formula	space group	case	method	result
tetragonal Zn2Cu2Sr	No. 139	-	DFT (r2SCAN)	permittivity at 633 nm (ε1) -20; permittivity at 633 nm (ε2) 13
Mo3CrRh6	P21/m	-	DFT (r2SCAN)	mean Bader basin volume (Mo) 13.1 Å³; mean Bader basin volume (Cr) 10.3 Å³; mean Bader basin volume (Rh) 15.2 Å³
ScHfZn6	Amm2	-	DFT (r2SCAN)	states at the Fermi level 0.37 per eV per atom
monoclinic Ru2AgBaO8	No. 12	-	DFT (r2SCAN)	formation energy -1.19 eV/atom
BaAg7Al5	Imm2	-	DFT (r2SCAN)	mean Bader basin volume (Ba) 23.8 Å³; mean Bader basin volume (Ag) 21.2 Å³; mean Bader basin volume (Al) 14.2 Å³
monoclinic C4H8N12O6	No. 14	-	r²SCAN+rVV10	electrons per atom (filled shells, C 2p) 2.1; band centre from the valence band top (filled shells, C 2p) -6.09 eV; electrons per atom (filled shells, H 1s) 0.5; band centre from the valence band top (filled shells, H 1s) -7.84 eV; electrons per atom (filled shells, O 2p) 4.5; band centre from the valence band top (filled shells, O 2p) -3.17 eV
Y4GaTeS2	P2/m	-	DFT (r2SCAN)	interband ε2 (3 eV) 6.2; interband ε2 (5 eV) 6.2
Ag7Au5	Pmm2	-	DFT (r2SCAN)	mean interband ε2 from 800 to 2500 nm 14
trigonal Pb4AtBr7	No. 156	-	r²SCAN+rVV10	distance to the next valence band 0.00 eV
tetragonal ZnAuPt2	No. 123	-	DFT (r2SCAN)	states at the Fermi level per eV per atom of its element (Pt 5d) 0.33; states at the Fermi level per eV per atom of its element (Au 5d) 0.19; states at the Fermi level per eV per atom of its element (Zn 3d) 0.011
P2NHF4	P21/c	-	r²SCAN+rVV10	energy above hull 132 meV/atom; cohesive energy 4.00 eV/atom; density 2.31 g/cm³
orthorhombic In4CuEu	No. 63	-	DFT (r2SCAN)	mean Bader basin volume (Eu) 21.5 Å³; mean Bader basin volume (Cu) 17.1 Å³; mean Bader basin volume (In) 25.5 Å³
tetragonal KCmS4	No. 125	-	DFT (r2SCAN)	sizes of spin moments (with spin-orbit coupling, Cm) 6.57 μB
monoclinic Ni5Ca6O15	No. 4	-	r²SCAN+U shifted to the HSE06 gap	refractive index at long wavelengths 2.32; electronic permittivity 5.39; refractive index at 589 nm 2.51; birefringence at long wavelengths 0.235; birefringence at 589 nm 0.288; onset of direct absorption at 1 per μm 2.53 eV
monoclinic Au2Cu3Si	No. 8	-	DFT (r2SCAN)	electrons per atom (filled shells, Cu 3d) 9.8; band centre from the Fermi level (filled shells, Cu 3d) -3.08 eV; electrons per atom (filled shells, Au 5d) 9.7; band centre from the Fermi level (filled shells, Au 5d) -5.45 eV; electrons per atom (filled shells, Si 3p) 3.3; band centre from the Fermi level (filled shells, Si 3p) -4.64 eV
YAgHfS4	Imma	-	DFT (r2SCAN)	bulk over shear modulus 2.65; longitudinal sound speed 4.47 km/s; transverse sound speed 2.24 km/s; mean sound speed 2.51 km/s; Debye temperature 261 K; minimum lattice thermal conductivity 0.61 W/(m K)
orthorhombic IrNiWV	No. 47	-	DFT (r2SCAN)	elastic constant (C44) 175 GPa; elastic constant (C55) 182 GPa; elastic constant (C66) 223 GPa
cubic SnCuIrSc	No. 216	-	DFT (r2SCAN)	mean Bader charge (Sc) 1.57 e; mean Bader charge (Ir) -1.70 e; mean Bader charge (Cu) -0.19 e; mean Bader charge (Sn) 0.32 e
monoclinic BiTl3I4Br2	No. 5	-	r²SCAN+rVV10	mean Bader charge (Tl) 0.62 e; mean Bader charge (Bi) 1.30 e; mean Bader charge (I) -0.49 e; mean Bader charge (Br) -0.60 e
monoclinic PbFeTe2O6	No. 15	-	r²SCAN+U+rVV10 shifted to the HSE06 gap	refractive index at long wavelengths 2.11; electronic permittivity 4.45; refractive index at 589 nm 2.20; birefringence at long wavelengths 0.087; birefringence at 589 nm 0.090; onset of direct absorption at 1 per μm 2.70 eV
monoclinic RhSc2CoTe2	No. 6	-	DFT (r2SCAN)	volume 19.4 Å³/atom
BaYMg2Au4	R-3m	-	DFT (r2SCAN)	states at the Fermi level per eV per atom of its element (Ba 5d) 0.74; states at the Fermi level per eV per atom of its element (Y 4d) 0.88; states at the Fermi level per eV per atom of its element (Au 5d) 0.046
tetragonal Sn16Rh4Ba3	No. 139	-	DFT (r2SCAN)	nearest neighbours (Rh–Sn) 2.66 Å; nearest neighbours (Sn–Sn) 2.77 Å; nearest neighbours (Ba–Sn) 3.80 Å
tetragonal SnPdTi2	No. 123	Mössbauer hyperfine parameters of 119Sn	DFT (r2SCAN)	isomer shift against CaSnO3 or SnO2 (Sn) 1.54 mm/s; quadrupole splitting (Sn) 0.91 mm/s; field gradient Vzz (Sn) -11.0 ×10²¹ V/m²; field gradient's asymmetry (Sn) 0.00